{"compound": "BaMgZnS3", "space_group": "Pmn21, orthorhombic", "method": "DFT-r2SCAN", "volume per atom [Å³ per atom]": 25.5}
{"compound": "InGaN2", "space_group": "Pna21, orthorhombic", "method": "DFT-r2SCAN", "volume per atom [Å³ per atom]": 13.3}
{"compound": "Mg5Ag5Sb", "space_group": "P3m1, trigonal", "method": "r2SCAN+rVV10", "volume per atom [Å³ per atom]": 19.3}
{"compound": "PdPt4S5", "space_group": "P42/mmc, tetragonal", "method": "DFT-r2SCAN", "volume per atom [Å³ per atom]": 18.7}